Simulation summary

Crystal & Space group & Case & expt. & Method & Result \\
\hline
CO2 & P3121 & (0001) surface, 7.7 Å film & - & GGA-PBEsol & surface energy γ -0.78 J/m^2 \\
InAlSb2 & I-42d & (110) surface, 6.7 Å film & - & GGA-PBEsol & ⟨d$_{NN}$⟩ 2.701 Å; film thickness t from the outermost nuclear positions 5.184 Å; smallest interatomic separation 2.647 Å \\
GeSiCSn & R3m & (11$\bar{2}$0) slab, 3.7 Å film & - & GGA-PBE & EA 4.21 eV \\
CdZn$_2$S$_2$Se & I$\bar{4}$m2 & (100) slab, 4.0 Å film & - & r²SCAN & ⟨d$_{NN}$⟩ 2.317 Å; film thickness t from the outermost nuclear positions 3.256 Å; smallest interatomic separation 2.240 Å \\
hexagonal InGaO$_3$ & P6$_3$/mmc & (10$\bar{1}$0) slab, 5.8 Å film & bulk InGaO3 (β-Ga2O3 type, C2/m): band gap = 3.3 eV (approximate) & GGA-PBEsol & computed energy gap 1.36 eV \\
Cd2ZnTe3 & P3m1 & (11-20) surface, 9.1 Å film & - & HSE06@PBE & computed minimum direct band gap 2.122 eV \\
TiNbSi$_4$ & C2 & Hf dopant on a Ti site (HfTi), 1 in 5 & - & GGA-PBEsol & near-Fermi-level density of states (DOS, window half-width ≈ 0.4 eV) 0.401 states/eV per atom \\
indium (In) & - & (001) slab, about 7 Å thick, with Ag for the outermost In & - & GGA-PBEsol & E$_{vac}$ − E$_F$ 4.06 eV \\